compound & space group & functional & result \\
\hline
La2AuGaTe5 & Cmc21, #36 & r2SCAN+rVV10 & gallium electric field gradient (Vzz) -2.54 ×10²¹ V/m²; electric field gradient asymmetry η at the gallium nucleus 0.99; Ga NQCC (absolute value) 10.5 MHz; highest ν_NQR(Ga) 6.04 MHz \\
KLaMgS3 & Pnma & r2SCAN+rVV10 & potassium electric field gradient (Vzz) 0.55 ×10²¹ V/m²; electric field gradient asymmetry η at the potassium nucleus 0.29; K NQCC (absolute value) 0.801 MHz; highest ν_NQR(K) 0.406 MHz; lanthanum electric field gradient (Vzz) 6.70 ×10²¹ V/m²; electric field gradient asymmetry η at the lanthanum nucleus 0.64 \\
CaYCuSe3 & P21/m, #11 & r²SCAN & copper electric field gradient (Vzz) 1.23 ×10²¹ V/m²; electric field gradient asymmetry η at the copper nucleus 0.36; Cu NQCC (absolute value) 6.54 MHz; highest ν_NQR(Cu) 3.34 MHz \\
Rb3ScNb2O8 & P-3m1, #164 & r²SCAN & scandium electric field gradient (Vzz) -0.43 ×10²¹ V/m²; electric field gradient asymmetry η at the scandium nucleus 0.00; Sc NQCC (absolute value) 2.31 MHz; highest ν_NQR(Sc) 0.495 MHz; niobium electric field gradient (Vzz) -2.52 ×10²¹ V/m²; electric field gradient asymmetry η at the niobium nucleus 0.00 \\
SrMg2Au2Zn2 & R-3m, #166 & r²SCAN & strontium electric field gradient (Vzz) -2.96 ×10²¹ V/m²; electric field gradient asymmetry η at the strontium nucleus 0.00; Sr NQCC (absolute value) 21.8 MHz; highest ν_NQR(Sr) 3.64 MHz; magnesium electric field gradient (Vzz) 0.33 ×10²¹ V/m²; electric field gradient asymmetry η at the magnesium nucleus 0.00 \\
Ca3Ni3Cu & Cmcm, #63 & r²SCAN & copper electric field gradient (Vzz) -3.93 ×10²¹ V/m²; electric field gradient asymmetry η at the copper nucleus 0.71; Cu NQCC (absolute value) 20.9 MHz; highest ν_NQR(Cu) 11.3 MHz \\
PrVGe3 & P63/mmc, #194 & r²SCAN & vanadium electric field gradient (Vzz) -0.77 ×10²¹ V/m²; electric field gradient asymmetry η at the vanadium nucleus 0.00; V NQCC (absolute value) 0.971 MHz; highest ν_NQR(V) 0.208 MHz; germanium electric field gradient (Vzz) 2.74 ×10²¹ V/m²; electric field gradient asymmetry η at the germanium nucleus 0.49 \\
ZrNiAs2 & P4/nmm, #129 & r²SCAN & zirconium electric field gradient (Vzz) -1.96 ×10²¹ V/m²; electric field gradient asymmetry η at the zirconium nucleus 0.00; Zr NQCC (absolute value) 8.35 MHz; highest ν_NQR(Zr) 2.50 MHz; nickel electric field gradient (Vzz) 2.78 ×10²¹ V/m²; electric field gradient asymmetry η at the nickel nucleus 0.00 \\
LaSc(AsO4)2 & P-3m1 & r²SCAN & lanthanum electric field gradient (Vzz) -24.1 ×10²¹ V/m²; electric field gradient asymmetry η at the lanthanum nucleus 0.00; La NQCC (absolute value) 120 MHz; highest ν_NQR(La) 25.7 MHz; scandium electric field gradient (Vzz) -2.87 ×10²¹ V/m²; electric field gradient asymmetry η at the scandium nucleus 0.00 \\
Sc8FeGa2 & C2/m, #12 & r²SCAN & iron electric field gradient (Vzz) -4.71 ×10²¹ V/m²; electric field gradient asymmetry η at the iron nucleus 0.50; gallium electric field gradient (Vzz) -2.65 ×10²¹ V/m²; electric field gradient asymmetry η at the gallium nucleus 0.72; Ga NQCC (absolute value) 11.0 MHz; highest ν_NQR(Ga) 5.93 MHz \\
PbInSbBr6 & P-31c, #163 & r2SCAN+rVV10 & lead electric field gradient (Vzz) 3.07 ×10²¹ V/m²; electric field gradient asymmetry η at the lead nucleus 0.00; indium electric field gradient (Vzz) 0.45 ×10²¹ V/m²; electric field gradient asymmetry η at the indium nucleus 0.00; In NQCC (absolute value) 8.45 MHz; highest ν_NQR(In) 1.41 MHz \\
TiFeC & P-62m, #189 & r²SCAN & titanium electric field gradient (Vzz) 0.68 ×10²¹ V/m²; electric field gradient asymmetry η at the titanium nucleus 0.86; Ti NQCC (absolute value) 4.08 MHz; highest ν_NQR(Ti) 0.804 MHz; iron electric field gradient (Vzz) -1.41 ×10²¹ V/m²; electric field gradient asymmetry η at the iron nucleus 0.53 \\